At the r²SCAN+rVV10 level, K3Ac2NpS6 (C2/m) shows a cell volume per atom of 29 Å^3/atom.
According to r²SCAN, Rb3NaZn2F9 (P-3m1, #164) has a cell volume per atom of 14 Å^3/atom.
According to r²SCAN, PdAlSi (F-43m, #216) has a cell volume per atom of 16 Å^3/atom.
According to r²SCAN, AgCuInCl6 (C2, #5) has a cell volume per atom of 23 Å^3/atom.
According to r²SCAN, SrGa2Al4 (Cmmm, #65) has a cell volume per atom of 20 Å^3/atom.
At the r²SCAN+U level, Cu2UO2(PO4)2 (C2/m, #12) shows a cell volume per atom of 13 Å^3/atom.
At the r²SCAN level, Ti2IrAl (F-43m, #216) shows a cell volume per atom of 15 Å^3/atom.
According to r²SCAN, WCo6Al5 (Cmmm, #65) has a cell volume per atom of 12 Å^3/atom.
At the r²SCAN+rVV10 level, Ba7Sb3O2 (I4/mmm) shows a cell volume per atom of 34 Å^3/atom.
According to r²SCAN, Y2Co4GaGe3 (P-4m2) has a cell volume per atom of 16 Å^3/atom.
According to r²SCAN, Hf3Cr2Ga6 (Pmmn) has a cell volume per atom of 17 Å^3/atom.
According to r²SCAN, Sm3MgAlS7 (P6_3, #173) has a cell volume per atom of 22 Å^3/atom.
At the r²SCAN level, Ba3Zn2Si4 (C2/m) shows a cell volume per atom of 26 Å^3/atom.
At the r²SCAN level, MgNb2Ru5B2 (P4/mbm, #127) shows a cell volume per atom of 13 Å^3/atom.
At the r²SCAN level, ordered FeAs0.5P0.5 (Pmc2_1, #26) shows a cell volume per atom of 13 Å^3/atom.
According to r²SCAN, TlCaP3O9 (P-6c2, #188) has a cell volume per atom of 15 Å^3/atom.
According to r²SCAN, Au3Sn2Ge2 (C2/m, #12) has a cell volume per atom of 22 Å^3/atom.
At the r²SCAN level, CaIr2Al3 (Cmcm) shows a cell volume per atom of 18 Å^3/atom.
According to r²SCAN, Cs3Be2PaO6 (P-3m1) has a cell volume per atom of 19 Å^3/atom.
At the r²SCAN level, Rb3NpTi2O8 (P-3m1, #164) shows a cell volume per atom of 18 Å^3/atom.
According to r²SCAN, Pt2AgGe4 (C2/m, #12) has a cell volume per atom of 19 Å^3/atom.
At the r²SCAN level, ScMnGa (P63/mmc) shows a cell volume per atom of 18 Å^3/atom.
At the r²SCAN level, PdSiP (C2/m, #12) shows a cell volume per atom of 18 Å^3/atom.
At the r²SCAN level, Hf2Zr4Sn3C3 (C2/c, #15) shows a cell volume per atom of 18 Å^3/atom.
According to r²SCAN, Mn7Ru6 (C2, #5) has a cell volume per atom of 13 Å^3/atom.
At the r²SCAN+rVV10 level, C16H17NSi (P21/m) shows a cell volume per atom of 9 Å^3/atom.
According to r²SCAN, TiNbFe2 (P4/mmm, #123) has a cell volume per atom of 14 Å^3/atom.
According to r²SCAN+rVV10, Ag2Te3 (R-3m, #166) has a cell volume per atom of 25 Å^3/atom.
At the r²SCAN+U level, CaTiTa(PO4)3 (R3c, #161) shows a cell volume per atom of 13 Å^3/atom.
At the r²SCAN+U+rVV10 level, MgMnSnCl6 (P-31c) shows a cell volume per atom of 25 Å^3/atom.
At the r²SCAN level, TaPt4Zn3 (P4/mmm) shows a cell volume per atom of 15 Å^3/atom.
At the r²SCAN level, Ba2EuO4 (I4/mmm, #139) shows a cell volume per atom of 18 Å^3/atom.